Simulation summary

[hybrid DFT (HSE06)] monoclinic ZrO₂ (P2₁/c), La-vacancy pair (La_Zr–V_O), charge +2, spin 1/2, on the O site with 3 Zr at a mean 2.09 Å, about C1 symmetry, nucleus: Zr with 7 O at 2.04 to 2.62 Å, 2.62 Å from the atom with the most spin (remark: the isotropic part lacks core polarization): axial ⁹¹Zr hyperfine coupling b (A∥ = a + 2b) = -0.30 MHz